formula & symmetry & case & functional & remark & result & lab value \\
\hline
monoclinic S6 Se2 Sn3 Ti1 & C2/m, #12 & - & r²SCAN & - & volume 23.7 Å3/atom & - \\
monoclinic Ba2 Nb2 O7 & C2/m, #12 & - & r²SCAN+D3(BJ) & - & lowest zone-center optical phonon frequency (negative if imaginary) 55.65 cm-1; relative permittivity ε_r (electronic contribution, averaged over directions) 3.128; polarization-averaged long-wavelength refractive index 1.769 & - \\
cubic Cu1 Mg1 Ni1 Y1 & F-43m, #216 & - & PBEsol & - & volume 17.0 Å3/atom & - \\
Ni5SiAs & P4/mmm & +1% uniaxial strain along [001], other dimensions held & SCAN+rVV10 & - & calculated energy gap 0.00 eV & - \\
rhombohedral Cd1 Rh1 Sc1 Zn3 & R3m, #160 & - & PBEsol & - & calculated energy gap 0.34 eV & - \\
GaPS2Se2 & C2 & - & r²SCAN & - & average distance from the Ga site to its 4 nearest neighbors 2.364 Å & - \\
Ni4ZnAs3 & P-6m2 & - & r²SCAN & - & DOS near E_F (about ±0.2 eV) 0.586 states/eV per atom & - \\
tetragonal Ca1 Ni1 P2 Pd1 & I-4m2, #119 & uniaxial [001] strain of +1.2% & PBEsol & - & volume 15.2 Å3/atom & - \\
tetragonal Al1 B1 N2 & P-4m2, #115 & (001) biaxial strain, ε = +2% & r²SCAN & doubtful: two programs disagree under PBEsol & c-axis lattice thermal conductivity at 300 K 56.81 W/mK & - \\
tetragonal Al1 Sc1 Zr2 & P4/mmm, #123 & - & optPBE-vdW & - & lowest zone-center optical phonon frequency (negative if imaginary) 160.6 cm-1 & - \\
rhombohedral Ge2 S3 Se1 Sn2 & R3m, #160 & under +3.38% shear between [1-100] and [0001] & PBEsol & - & ⟨d_NN⟩ 2.662 Å; distance from tin to the closest atom in its first coordination shell 2.726 Å; d_max from Sn to its first coordination shell 3.151 Å & - \\
monoclinic Au1 Cu1 I4 Rb1 Tl1 & C2, #5 & uniaxial [100] strain of -1% & HSE06 & - & lowest zone-center optical phonon frequency (negative if imaginary) 19.12 cm-1 & - \\
rhombohedral Al3 Cu1 Ta2 & R-3m, #166 & - & PBEsol & - & elastic tensor component C44 127.5 GPa; ν_H 0.202; polycrystalline longitudinal sound velocity 6.010 km/s; aggregate shear-wave velocity V_S 3.674 km/s; θ_D^el 492.9 K & - \\
trigonal Bi2 Eu1 Mn2 & P-3m1, #164 & - & PBEsol & not the ground state & aggregate shear-wave velocity V_S 1.078 km/s; θ_D^el 120.7 K & - \\
trigonal Ag2 Al4 Cu1 Pt1 & P3m1, #156 & - & r²SCAN & without LO-TO splitting & highest-frequency Γ mode without LO–TO splitting 351 cm-1 & - \\
monoclinic C3 Sc2 Zr4 & C2/m, #12 & - & PBEsol & - & polycrystalline longitudinal sound velocity 6.042 km/s; aggregate shear-wave velocity V_S 3.408 km/s; θ_D^el 440.2 K & - \\
orthorhombic B2 Hf2 In1 & Cmmm, #65 & - & PBEsol & without LO-TO splitting & highest-frequency Γ mode without LO–TO splitting 948 cm-1 & - \\
tetragonal N2 O1 Ti2 & I4/mmm, #139 & - & MS1 & doubtful & directional harmonic mean hole mass ⟨1/m_h*⟩⁻¹ 0.528 mₑ & - \\
hexagonal CsMgCl3 & P63/mmc & - & vdW-DF3-opt1 & without LO-TO splitting & highest-frequency Γ mode without LO–TO splitting 387 cm-1 & - \\
tetragonal Ag1 Cd2 In1 S4 & I-42m, #121 & pressure: 3 GPa & PBEsol & without LO-TO splitting & highest-frequency Γ mode without LO–TO splitting 326 cm-1 & - \\
HfMo2N2 & Immm & - & r²SCAN+rVV10 & - & DOS near E_F (about ±0.2 eV) 0.434 states/eV per atom & - \\
rhombohedral Cs1 Na3 P2 Rb2 & R-3m, #166 & - & HSE06 & - & calculated E_g (direct) 0.892 eV & - \\
rhombohedral F3 N1 O4 Sn3 & R3, #146 & pressure: 2.5 GPa & HSE06 & doubtful: two programs disagree under PBEsol & unit-cell parameter a 10.99 Å; unit-cell parameter c 5.114 Å; ΔV/V -13.92 % & - \\
alpha-GeTe & - & -2.4% biaxial strain in (10-10), no Poisson relaxation & GLLB-SC & - & calculated energy gap 0.46 eV & unstrained GeTe (R3m): optical gap = 0.5 eV \\
trigonal Al1 O3 Si1 & P-31m, #162 & - & r²SCAN+D3(BJ)-ATM & - & relative permittivity ε_r (electronic contribution, averaged over directions) 3.036; polarization-averaged long-wavelength refractive index 1.742; optical birefringence (extraordinary minus ordinary) -0.035 & - \\
BaLu2O3 & P-3m1 & - & r²SCAN & - & ΔE_f -2.95 eV per atom & - \\
hexagonal Al1 N2 Ru1 Zr4 & P-6m2, #187 & - & PBEsol & - & elastic tensor component C33 314.5 GPa; elastic tensor component C44 77.09 GPa; ν_H 0.271; polycrystalline longitudinal sound velocity 6.534 km/s; aggregate shear-wave velocity V_S 3.660 km/s; θ_D^el 487.7 K & - \\
rhombohedral F6 Ga1 Tl1 & R-3, #148 & - & PBEsol & - & lowest zone-center optical phonon frequency (negative if imaginary) 116.7 cm-1; relative permittivity ε_r (electronic contribution, averaged over directions) 2.761; polarization-averaged long-wavelength refractive index 1.662 & - \\
monoclinic Ga2 In2 S3 Se1 & Cm, #8 & (100) biaxial strain, ε = +3% & r²SCAN+D3(BJ) & - & d_max from Ga to its first coordination shell 2.620 Å; strain component in the direction normal to (100) -2.000 % & - \\
CeSnO4 & P4/nmm & 2 + 2 superlattice & LDA & - & directional harmonic mean hole mass ⟨1/m_h*⟩⁻¹ 1.285 mₑ & - \\
monoclinic Na3 O8 P2 Sc1 & C2/m, #12 & - & r²SCAN+D3(BJ)-ATM & doubtful: it includes the strain energy of another functional's geometry & ΔE_f -2.78 eV per atom & - \\
tetragonal Cu1 Ni5 & P4/mmm, #123 & - & PBEsol & - & volume 10.5 Å3/atom & - \\